Simulation summary

A surface Mo atom (bonded to 10 Mo, and to S of the adsorbate; level with the adsorbate-free surface's top heavy atom; one of 3 alike) beside reacted H2S (split into S (on Mo) and 2 × H (on Mo)) on bare Mo(110) surface (surface coverage 0.89 nm⁻²) was studied in PBEsol ΔSCF on r2SCAN+rVV10 geometries (remark: other products may be lower), where its BE(Mo 3d5/2) relative to the Fermi edge with single-line experimental calibration equals 227.79 eV and its Mo 3d5/2 binding energy shift relative to the substrate peak equals -0.11 eV.